First-principles data

Formula; Symmetry; Method; Position of the strongest infrared absorption band [cm-1]; Integrated molar absorption coefficient of the strongest IR band [km/mol]; IR intensity summed over all modes [km/mol]; ω_LO,max [cm-1]
MgFeV(P2O7)2; P1; r²SCAN+U and HSE06; 1151; 3669; 19493; 1286
tetragonal Hf2FePtSb2; I-42d; r²SCAN; 255; 1266; 3020; 293
trigonal BaNiIrO6; P312; r²SCAN+U and HSE06; 514; 4292; 7575; 681
tetragonal AlZrSbO6; P42nm; r²SCAN; 606; 1466; 9285; 808
hexagonal AuF3; P6122; r²SCAN+rVV10 and r²SCAN; 602; 225; 550; 643
tetragonal Sr5As3F; I4/mcm; r²SCAN+rVV10 and r²SCAN; 139; 669; 2802; 327
AgZnInTe3; Cm; r²SCAN+rVV10 and r²SCAN; 172; 157; 707; 200
tetragonal Zr2Pd2InBi; I-42d; r²SCAN; 183; 484; 1123; 206
Ge3F8; P21/c; r²SCAN+rVV10 and r²SCAN; 279; 462; 4075; 680
low-temperature argyrodite Li6AsS5I; -; r²SCAN; 433; 449; 4260; 490
orthorhombic MnC4N6; Pnnm; r²SCAN and HSE06; 2248; 5308; 7518; 2343
orthorhombic Cs2AgNbS4; Fddd; r²SCAN+rVV10 and r²SCAN; 414; 495; 1233; 440
trigonal AgScSe2; P-3m1; r²SCAN; 175; 1322; 1706; 297
rhombohedral BiAlF6; R-3; r²SCAN; 531; 1357; 3361; 692
spinel CoMn2O4; -; r²SCAN+U and HSE06; 501; 2672; 4799; 721
orthorhombic Sr2ZnSbAs; Cmc21; r²SCAN+rVV10 and r²SCAN; 154; 284; 1118; 242
monoclinic Lu(SeO3)F; P21/c; r²SCAN; 746; 598; 3251; 872
orthorhombic FeAsP; Pmn21; r²SCAN; 304; 1138; 3010; 486
Zn3B7O13Cl boracite; -; r²SCAN; 996; 2677; 20632; 1415
CuGaSiSe4; I-4; r²SCAN; 413; 564; 1589; 428
tetragonal Ca2Ga2SiO6(OH)2; I-42m; r²SCAN; 745; 1223; 8513; 3829
LaMoO4; P4/nbm; r²SCAN+U and HSE06; 587; 2207; 6801; 853
orthorhombic In2SnTeO8; Cmmm; r²SCAN; 438; 2691; 8520; 798
α-V2O5; -; r²SCAN+rVV10 and r²SCAN; 500; 4129; 12111; 1104